crystal & space group & functional & electrical resistivity of a square nanowire 8 nm wide at room temperature (r2SCAN) [uOhm cm] \\
\hline
MnP-type NiSi & Pnma & DFT-r2SCAN & 17.0 \\